Computed values

According to r2SCAN+rVV10//rev-vdW-DF2, the reaction C2H5* → CH3CH* + H* on W(110) (remark: not checked against measurements) has a reaction energy (each species adsorbed separately) of -0.58 eV.